According to r2SCAN+U with the gap of VASP's G0W0@r2SCAN, with independent particles, 2H-silver ferrite (P6₃/mmc) (gap: G0W0, wavelength: 248, period: 100, width: 30, height: 150) has a film RI at 248 nm of 2.51 and a k_film(248 nm) of 1.89.
According to r2SCAN, harmonic, Sc₆OsSb₂ (P6̄2m) (element: Os) has a 1D u_rms(Os) at 298 K (r2SCAN) of 0.117 angstrom.